compound  space group  system  theory  result
Hg3MgGe2Se8  C2, no. 5  -0.8% (001) biaxial strain  GGA-PBE  longest distance from Mg to its first shell of neighbours 2.618 Å; strain normal to the (001) plane 0.353 %
Sn2GeSi  P-4m2, no. 115  -  GGA-PBEsol  lowest optical phonon at the zone centre (negative if imaginary) 55.15 cm⁻¹